compound & space group & method & result \\
\hline
YNiSi & I41md & DFT (PBEsol) & volumetric mass density 5.52 g/cm3; DOS at E$_{F}$ 0.68 per eV per atom \\
AuTl$_{2}$ & I4/mcm & r2SCAN meta-GGA & room-temperature resistivity 46.0 μΩ·cm \\
Hg$_{2}$MoO$_{2}$F$_{4}$ & P1 & r2SCAN meta-GGA & electronic part of the relative permittivity at the r²SCAN level 3.97 \\
tetragonal SrCuO$_{2}$ & - & r2SCAN meta-GGA & max. atomic moment 0.46 Bohr magnetons; saturation magnetic polarisation J$_{s}$ 0.00 T; magnetic energy difference ΔE = E$_{other}$ − E$_{FM}$ (lowest-energy other order) -30 meV per magnetic atom \\
NbOBr$_{2}$F & Imm2 & r2SCAN+D4 & average volume per atom 24.5 Å³/atom \\
Cs$_{2}$Na$_{2}$ZrTe$_{4}$ & C222 & r2SCAN+rVV10 & magnetic moment 0.00 μ_B/atom \\
LaBi3O4S2 & Pm & HSE06 hybrid DFT & calculated smallest direct gap 2.54 eV \\
MgB$_{2}$O$_{4}$ & C2/c & an optimally tuned hybrid & calculated electronic band gap 10.68 eV \\